r2SCAN predicts that Ba(N₃)Cl (0 1 0) in P2₁/m (Ba(N3)Cl-terminated, with Ba(N3)Cl beneath) has an E_SS − E_V (filled surface states) of 0.37 eV and a scalar surface stress ½ Tr f (positive if tensile) of 0.1 N/m. r2SCAN predicts that Ba₇Pd(BO₃)₆ (11-20) in R-3 (terminated by half a plane of Ba₂O₂, with Ba beneath) has an E_SS − E_V (filled surface states) of 0.22 eV and a scalar surface stress ½ Tr f (positive if tensile) of 0.7 N/m.